Calculated properties

crystal, space group, case, functional, result
CoPd2Ni, No. 65, "substitutional Mn impurity at the Ni site, site fraction 1/8", DFT-PBEsol, electronic DOS in a window of about ±0.4 eV centered on the Fermi energy 1.314 states/eV per atom; spin polarisation near the Fermi level -62.72 %; total magnetization of the cell 29.19 Bohr magnetons; maximum site-projected spin moment 3.561 Bohr magnetons
HfNb2IrO8, No. 65, -, HISS, electronic DOS in a window of about ±0.4 eV centered on the Fermi energy 0.131 states/eV per atom